{"formula": "tetragonal Nb₅Ga₃", "sg": "No. 140", "case": "(101)-oriented surface, 6.8 Å thick layer", "xc": "DFT (PBEsol)", "surface formation energy [J m-2]": 2.4}